DFT results

formula  symmetry  system  theory  remark  ionization potential [eV]
orthorhombic Ga2InN3 (100) surface  #36  slab thickness = 14.9 Å  revPBE+D3(BJ)  -  5.98
hexagonal SrNaAs (10-10) surface  #189  slab thickness = 20.2 Å  WC  -  2.15
KO3Cl  -  thin (010)-oriented layer, ca. 8 Å thick  DFT-LDA  -  6.91
zincblende AlP (110) surface  -  slab thickness = 7.8 Å  DFT (PBE)  -  5.77
InN  -  thin (10-10)-oriented layer, ca. 12 Å thick  DFT (PBEsol)  -  5.16
2H-InCuO2 (11-20) surface  #194  slab thickness = 5.0 Å  DFT (PBE)  -  4.66
Hg2SSe  P3m1  (11-20) surface, 8.7 Å film  DFT (PBE)  -  5.64
rhombohedral Ca2PI (11-20) surface  #166  slab thickness = 8.6 Å  DFT-LDA  -  4.07
monoclinic GaIn3Se3S  #6  free-standing 2D crystal, layer count 3  r2SCAN meta-GGA  doubtful  5.46
GaSb  -  thin (110)-oriented layer, thickness ~9 Å, As replacing the outermost Sb atoms  HSE06@PBE  -  5.01
tetragonal In3As2Sb (100) surface  #119  slab thickness = 8.8 Å  r2SCAN meta-GGA  -  4.89
FePTe3  -  sheet  DFT (PBE)  -  4.72
hexagonal diamond Si  P63/mmc  (11-20) surface, 11.5 Å film, hydrogen-capped  r2SCAN meta-GGA  -  4.78
monoclinic HfO2 (010) surface  #14  slab thickness = 7.8 Å  revPBE  -  3.42
InAl2As3  P3m1  (11-20) surface, 6.2 Å film  r2SCAN meta-GGA  -  5.51
InGaPAs  R3m  (11-20) surface, 4.1 Å film  DFT (PBE)  -  5.33